First-principles data

Mg3ZnSe4 [P4/mmm] by optB88-vdW → E_f -1.19 eV atom⁻¹
LaYSc2O6 [P-6m2] by r2SCAN0 → calculated minimum vertical band gap 5.915 eV
Ge2SiC [P-4m2], -2% equibiaxial strain in (001) by GFN1-xTB (tight binding) → average volume per atom 17.6 Å³/atom
LuLaTa2O8 [P2] by HSE06 hybrid DFT → calculated E_gap 5.58 eV
Ta2W2MoN5 [P3m1] by DFT (PBEsol) → E_f -0.75 eV atom⁻¹
La3LuO4Cl4 [I4mm] by vdW-DF-C09 (remark: doubtful) → orientationally averaged effective hole mass (harmonic average) 0.994 m_e
ordered Sn0.5Ge0.5S [R-3m] by DFT (PBEsol) → average volume per atom 21.2 Å³/atom
TiSi4C5 [R3m] by GFN1-xTB (tight binding) → calculated minimum vertical band gap 0.923 eV
Fe3GeS4O [P-6m2], +1.2% equibiaxial strain in (0001) by DFT (PBE) → (0001) out-of-plane strain -0.415 %
Mn2Ir4HgGe [R-3m] by SevenNet-l3i5 (machine-learned potential) → bulk modulus B 145 GPa
zinc germanium nitride [R-3m] by DFT (PBEsol) → me* 0.43 m_e
CdMn3Se4 [P3m1], +2.4% equibiaxial strain in (0001) by DFT (PBE) → highest spin moment of any atom 4.295 μ_B, E_strain 7.005 meV atom⁻¹, average in-plane stress (tensile positive) 1.747 GPa
body-centered cubic molybdenum by DFT-LDA → near-Fermi-level density of states (DOS, window half-width ≈ 0.2 eV) 0.622 states/eV per atom, mean carrier speed at the Fermi energy 8.050 10⁵ m/s
OsNi2Sn7 [Fmm2] by DFT (PBE) → unit-cell edge length a 9.462 Å, lattice parameter b 13.39 Å, unit cell dimension c 13.26 Å
ordered Sc0.6In0.4N [R-3m] by PET-OMat-S+D3(BJ) (machine-learned potential) → E_f -1.20 eV atom⁻¹
MnFePtCo [P4mm], -2.4% equibiaxial strain in (100) by PET-OMat-S (machine-learned potential) → average volume per atom 13.1 Å³/atom
InGaAlAs3 [Cm] by DFT (PBEsol) → calculated minimum vertical band gap 0.513 eV
Sr2HfZrO6 [P4/mmm], on the lattice of Ba2HfZrO6 by DFT (PBEsol) (remark: doubtful) → orientationally averaged effective hole mass (harmonic average) 1.260 m_e
ordered Sc0.5Al0.5N [P3m1], under 3 GPa by GW (G₀W₀@PBEsol) → calculated minimum vertical band gap 4.569 eV
PtPdNi2 [C2/m] by WC → net magnetic moment μ 0.52 Bohr magnetons per atom
NaVTiO4 [Pnma] by r2SCAN meta-GGA → net magnetic moment μ 0.29 Bohr magnetons per atom
ordered W0.5Mo0.5 [Cmme], +1% equibiaxial strain in (100) by r2SCAN meta-GGA → unit-cell edge length a 3.136 Å, lattice parameter b 4.525 Å, unit cell dimension c 9.038 Å, mass per unit volume 14.49 g/cc, mean nearest-neighbour (NN) spacing 2.748 Å, smallest first-neighbour distance of molybdenum 2.746 Å
PdNiSi [F-43m] by DFT (PBE) → E_f -0.16 eV atom⁻¹
Sn2SbI [P-6m2] by DFT-LDA → near-Fermi-level density of states (DOS, window half-width ≈ 0.2 eV) 0.171 states/eV per atom, mean carrier speed at the Fermi energy 6.333 10⁵ m/s, ν (Hill average) 0.302, aggregate compressional wave velocity VP 3.170 km/s, transverse elastic wave velocity in the polycrystal 1.687 km/s, Debye temperature from elastic wave velocities 176.2 K